DFT results

Formula & Space group & Theory & Remark & Result \\
\hline
Ti$_{4}$RuCu & P4/mmm & DFT (r2SCAN) & - & ΔE$_{f}$ -0.32 eV atom⁻¹ \\
Fe$_{6}$CoIr & P4/mmm & DFT (r2SCAN) & - & NN Fe–Co separation 2.47 Å; closest Fe–Fe contact distance 2.47 Å; NN Fe–Ir separation 2.53 Å \\
TlMgNpBr$_{6}$ & P$\bar{3}$1c & r2SCAN+U & - & volume per atom 36.2 Å³/atom \\
MgCoB$_{4}$ & Pbam & DFT (r2SCAN) & metallic, and in good metals electrons carry most of the heat & electronic thermal conductivity at room temperature from the Wiedemann–Franz law (PBEsol) 24 W m⁻¹ K⁻¹; bulk/shear modulus ratio 1.28; longitudinal speed of sound 10.2 km/s; S-wave velocity V$_{S}$ 6.28 km/s; mean sound speed 6.92 km/s; Debye temperature T$_{D}$ 1014 K; minimum lattice thermal conductivity κ$_{min}$ 3.1 W m⁻¹ K⁻¹ \\